DFT results

oxygen vacancy (V_O) in amorphous indium gallium oxide with In:Ga = 3:1, 180-atom supercell, sample 6 / HSE06 + transition-state theory with r2SCAN prefactors (remark: a learned potential made the glass; not checked against measurements; corrected for the glass's own relaxation) / log10 of the defect's diffusivity in cm²/s (at 200 °C, Fermi level at the conduction band minimum, with trapping at charge 0) -14.1
hydrogen interstitial (H_i) in a-In-W-Zn-O with In:W:Zn = 3:1:2, sample mean / HISS + transition-state theory with r2SCAN prefactors (remark: a learned potential made the glass; the activation energy is too high, to judge by measurements on In-Ga-Zn oxides) / log10 of the defect's diffusivity in cm²/s (charge +1, at 100 °C) -18.4 / log10 of the defect's diffusivity in cm²/s (charge +1, at 200 °C) -14.9 / log10 of the defect's diffusivity in cm²/s (charge +1, at 300 °C) -12.6 / log10 of the defect's diffusivity in cm²/s (charge +1, at 400 °C) -11.0
H interstitial defect in a-In-Ga-Sn-Zn-O (In:Ga:Sn:Zn = 2:1:1:2 at.), 145-atom supercell, sample 1 / HSE06 (relaxed in HSE06) + transition-state theory with r2SCAN prefactors (remark: a learned potential made the glass; the activation energy is too high, to judge by measurements on In-Ga-Zn oxides) / log10 of the defect's diffusivity in cm²/s (charge +1, at 100 °C) -19.4 / log10 of the defect's diffusivity in cm²/s (charge +1, at 200 °C) -15.5 / log10 of the defect's diffusivity in cm²/s (charge +1, at 300 °C) -13.0 / log10 of the defect's diffusivity in cm²/s (charge +1, at 400 °C) -11.3
V_O in a-In-Ga-Zn-O (In:Ga:Zn = 3:1:2), 168-atom supercell, sample 3 / HSE06 + transition-state theory with r2SCAN prefactors (remark: a learned potential made the glass; not checked against measurements; corrected for the glass's own relaxation) / log10 of the defect's diffusivity in cm²/s (at 300 °C, Fermi level at the conduction band minimum, with trapping at charge 0) -13.8
interstitial hydrogen in amorphous indium germanium oxide (In:Ge = 5:1), sample mean / r2SCAN + transition-state theory (remark: a learned potential made the glass; the activation energy is too high, to judge by measurements on In-Ga-Zn oxides) / log10 of the defect's diffusivity in cm²/s (charge +1, at 100 °C) -16.9 / log10 of the defect's diffusivity in cm²/s (charge +1, at 200 °C) -13.8 / log10 of the defect's diffusivity in cm²/s (charge +1, at 300 °C) -11.7 / log10 of the defect's diffusivity in cm²/s (charge +1, at 400 °C) -10.3
hydrogen interstitial (H_i) in a-In-Ga-Zn-O with In:Ga:Zn = 4:1:1, sample mean / DD-PBE0 + transition-state theory with r2SCAN prefactors (remark: a learned potential made the glass; the activation energy is too high, to judge by measurements) / log10 of the defect's diffusivity in cm²/s (charge +1, at 100 °C) -18.9 / log10 of the defect's diffusivity in cm²/s (charge +1, at 200 °C) -15.2 / log10 of the defect's diffusivity in cm²/s (charge +1, at 300 °C) -12.8
interstitial H in amorphous In-Ga-Zn oxide (In:Ga:Zn = 1:3:6), 154-atom sample no. 3 / HISS + transition-state theory with r2SCAN prefactors (remark: a learned potential made the glass; the activation energy is too high, to judge by measurements) / log10 of the defect's diffusivity in cm²/s (at 300 °C, Fermi level at the conduction band minimum, with trapping at charge -1) -12.9
a-InGaZnO₄:H_i, 168-atom supercell, sample 7 / HSE06 (relaxed in HSE06) + transition-state theory with r2SCAN prefactors (remark: a learned potential made the glass; the activation energy is too high, to judge by measurements) / log10 of the defect's diffusivity in cm²/s (charge +1, at 100 °C) -15.6 / log10 of the defect's diffusivity in cm²/s (charge +1, at 200 °C) -12.7 / log10 of the defect's diffusivity in cm²/s (charge +1, at 300 °C) -10.8 / log10 of the defect's diffusivity in cm²/s (charge +1, at 400 °C) -9.4